MgZnSe2 in P-4m2, C on Se's site, an ordered alloy | HSE06 (remark: this charge state isn't settled) | d_min(C–Se), q = +3 1.93 Å | carbon displacement from the lattice site in the +3 charge state 2.40 Å | d_min(C–Se), q = +2 1.86 Å | carbon displacement from the lattice site in the +2 charge state 1.44 Å | d_min(C–Se), q = +1 1.96 Å | carbon displacement from the lattice site in the +1 charge state 1.35 Å
2% biaxially compression-strained free-standing 2H-WSe2 monolayer carrying a single F adatom | HSE06 (remark: not checked against measurements) | binding energy of the free neutral atom to the sheet (positive if bound) 1.16 eV